crystal; space group; case; theory; remark; result
ScLuO3; P3m1; (0001) plane strained biaxially by +1.6%; DFT-PBEsol; -; "strain energy 5.513 meV/atom; average in-plane stress (tensile positive) 4.874 GPa"
ilmenite NaSbO3; R-3; +1% biaxial strain in the (0001) plane; PET-OMat-S (machine-learned potential); -; "strain energy 2.224 meV/atom; average in-plane stress (tensile positive) 2.599 GPa"
Ga3AlAs4; Pmm2; (100) plane strained biaxially by -2%; GFN1-xTB (tight binding); -; "strain energy 6.578 meV/atom; average in-plane stress (tensile positive) -2.305 GPa"
Al5As4Sb; R3m; +0.8% [0001] uniaxial strain; GFN1-xTB (tight binding); -; "strain energy 0.430 meV/atom; longitudinal stress in uniaxial tension (+) or compression (−) 0.756 GPa"
Cr3Te4; C2/m; -1% biaxial strain in the (010) plane; PET-OMat-S (machine-learned potential); -; "strain energy 1.287 meV/atom; average in-plane stress (tensile positive) -0.804 GPa"
Ba3ZrTi2O9; Cmm2; (100) plane strained biaxially by -0.8%; DFT-PBEsol; -; "strain energy 1.747 meV/atom; average in-plane stress (tensile positive) -2.358 GPa"
Pb4S2SeTe; Cmmm; -2% [010] uniaxial strain; DFT-PBEsol; -; "strain energy 5.291 meV/atom; longitudinal stress in uniaxial tension (+) or compression (−) -3.062 GPa"
PbSnSSe; R3m; (0001) plane strained biaxially by +0.8%; DFT-PBEsol; -; "strain energy 0.737 meV/atom; average in-plane stress (tensile positive) 0.623 GPa"
monoclinic InSe; C2/m; (010) plane strained biaxially by +1.5%; PBE+D3; doubtful: it relaxed to a cell whose proportions differ from the given one's by over 8%; "strain energy 2.849 meV/atom; average in-plane stress (tensile positive) 1.077 GPa"
FeCoSi4; R-3m; (0001) plane strained biaxially by -2.4%; DFT-PBEsol; doubtful; strain energy 11.17 meV/atom
willemite-II Si3N4; I-43d; (001) plane strained biaxially by -1%; PW91; -; "strain energy 2.299 meV/atom; average in-plane stress (tensile positive) -3.663 GPa"
CoNi3Si8; Cmmm; +1% biaxial strain in the (001) plane; GFN1-xTB (tight binding); -; "strain energy 1.242 meV/atom; average in-plane stress (tensile positive) 1.389 GPa"
ScInN2; Cm; uniaxial strain ∥ [010]: -2.25%, transverse dimensions constant; BLYP; -; "strain energy 6.888 meV/atom; longitudinal stress in uniaxial tension (+) or compression (−) -7.783 GPa"
Zr2TiPtSi4; Pm; (001) plane strained biaxially by -1%; PET-MAD-S 1.6 (machine-learned potential); -; "strain energy 1.879 meV/atom; average in-plane stress (tensile positive) -1.931 GPa"
vacancy-ordered double perovskite Cs2PbCl6; Fm-3m; uniaxial strain ∥ [111]: +2.25%, transverse dimensions constant; RPBE; -; "strain energy 1.172 meV/atom; longitudinal stress in uniaxial tension (+) or compression (−) 0.446 GPa"
GeSnSe4; -; sheet, both in-plane lattice constants changed by +1.6%; PET-OMAD-S (machine-learned potential); -; "strain energy 5.311 meV/atom; mean in-plane stress (σxx + σyy)/2 (negative in compression) 1.287 N/m"
Sn3Sb2; Pn-3m; under biaxial strain of +2% in the (001) plane, other dimensions fixed; DFT-PBE; -; "strain energy 6.146 meV/atom; average in-plane stress (tensile positive) 1.259 GPa"
Au2AgIn; Pmm2; shear strain of +2.4% between the [001] and [100] directions; PET-OMat-S (machine-learned potential); -; "strain energy 0.937 meV/atom; σ_shear 0.651 GPa"
GaAl2N3; P3m1; (0001) plane strained biaxially by +1%; CHGNet 0.3.0 (machine-learned potential); -; "strain energy 2.536 meV/atom; average in-plane stress (tensile positive) 3.453 GPa"
Ba2TiSnO6; Pmm2; (010) plane strained biaxially by -0.5%; DFT-PBE; -; "strain energy 0.619 meV/atom; average in-plane stress (tensile positive) -1.200 GPa"
Sc2Ge2Te5; P-3m1; -3% biaxial strain in the (0001) plane, other dimensions held; rVV10; -; "strain energy 17.10 meV/atom; average in-plane stress (tensile positive) -3.279 GPa"
TiO2; P3121; -1.5% [0001] uniaxial strain; MACE-MPA-0 (machine-learned potential); -; "strain energy 0.612 meV/atom; longitudinal stress in uniaxial tension (+) or compression (−) -0.657 GPa"
SnGeS2Se2; -; sheet, uniaxially strained by -2% along a shortest lattice vector; DFT-PBEsol; -; "strain energy 3.337 meV/atom; in-plane uniaxial stress (+ tensile, − compressive) -1.506 N/m"
MoWO6; P4mm; (001) plane strained biaxially by -2.4%; DFT-PBE; doubtful; strain energy 18.07 meV/atom